LAK ΔSCF on r²SCAN geometries predicts that an O atom (neighbours Ga at 1.87 Å (which has 4 O), Zn at 2.01 Å (4 O), In at 2.20 Å (5 O); 3.89 Å from the defect) at an O vacancy holding one H (charge -1; as H on metal; the missing O was bonded to 3 In and 1 Ga; nearest metals Ga at 2.0 Å, In at 2.2 Å, In at 2.3 Å, In at 2.7 Å and In at 3.0 Å) in low-density amorphous structure of InGaZnO4 at 5.53 grams per cubic centimetre (remark: not checked against measurements; a learned potential made the glass; metals trap two of the electrons, and in HSE06 such forms are almost never as stable as charge +1; without the cell's charged background, about 0.2 eV higher per unit of positive charge) has an O 1s binding energy relative to the average for oxygen in the defect-free film of -0.13 eV.